First-principles data

Dy/GaP (001) Schottky contact by r2SCAN meta-GGA => interface energy -3.96 J/m²
IrGe/Ge (110) Schottky contact by r2SCAN meta-GGA => interface energy 0.70 J/m²
YIr2 on α-Ga2O3(0001) by r2SCAN meta-GGA => interface energy -1.48 J/m²
PdSi/In2AsP (001) Schottky contact by r2SCAN meta-GGA => interface energy 0.67 J/m²
ErSi/Si (111) Schottky contact, with P segregated at the interface by r2SCAN meta-GGA => interface energy 0.57 J/m²
ScPd2Ga on 4H-SiC(000-1) by r2SCAN meta-GGA => interface energy 1.32 J/m²
VSi2/Si (111) Schottky contact, with W segregated at the interface by r2SCAN meta-GGA => interface energy 1.61 J/m²
Pt3In/O-terminated diamond (001) Schottky contact by r2SCAN meta-GGA => interface energy -0.37 J/m²
LaC2 on β-Ga2O3(100) by r2SCAN meta-GGA => interface energy -1.02 J/m²
RhGa/SiGe (001) Schottky contact by r2SCAN meta-GGA => interface energy 0.58 J/m²
LaB6 on O-terminated diamond(110) by r2SCAN meta-GGA => interface energy -2.64 J/m²
Ir2Si on AlGaN2(000-1) by r2SCAN meta-GGA => interface energy 1.87 J/m²
HfSi2/ZnS (001) Schottky contact by r2SCAN meta-GGA => interface energy 0.06 J/m²
Ta2Se/AlN (10-10) Schottky contact by r2SCAN meta-GGA => interface energy 2.86 J/m²
Hf3Si2/H-terminated diamond (110) Schottky contact by r2SCAN meta-GGA => interface energy 1.14 J/m²
YGa on GaN(10-10) by r2SCAN meta-GGA => interface energy 0.63 J/m²